According to PBEsol with a finer k-mesh on r2SCAN+rVV10 geometries, a shorted capacitor of polar (Pca21) Hf0.5Zr0.5O2 (001) on Ti-ended TiN(111) and under Pd(111) (8 cation planes thick, ordered alloy, rock-salt TiN and fcc Pd strained to fit the film, abrupt single-domain model, polarization counted from cubic fluorite) (remark: not checked against measurements; the top electrode is strained by up to 5.4%) has an energy of the up-polarized state relative to the down-polarized state of -2.04 J m⁻².